Calculated properties

We ran HSE06 on a Fe atom occupying a Ge lattice site (FeGe) in triclinic CaGe₂O₅ (Wyckoff position 1b at (0, 0, 0.5)) and found that its transition level above valence band (+1/0) is 0.48 eV, its transition level below conduction band (+1/0) is 4.14 eV, its transition level above valence band (0/-1) is 1.61 eV, its transition level below conduction band (0/-1) is 3.02 eV, its transition level above valence band (-1/-2) is 4.53 eV and its transition level below conduction band (-1/-2) is 0.09 eV.
We ran r²SCAN on a vacancy of Hf next to a vacancy of O in HfO2 (Pca21) (remark: the host may rearrange around v_Hf–v_O(0)) and found that its transition level above valence band (0/-2) is 0.62 eV.
We ran HSE06 on a vacant O site (VO) in orthorhombic titanium tin oxide (TiSn₃O₈) (Immm, no. 71) (Wyckoff position 8m (0.24, 0, 0.19)) (remark: further charges may be stable) and found that its transition level above valence band (+2/0) is 2.67 eV and its transition level below conduction band (+2/0) is 1.11 eV.
When a vacant As site (VAs) in monoclinic barium arsenide (BaAs₂) (Pc, no. 7) (2a (0.11, 0.49, 0.24)) is calculated with r2SCAN+rVV10 with HSE06 band edges, the transition level above valence band (+1/-1) is 0.51 eV and the transition level below conduction band (+1/-1) is 0.31 eV.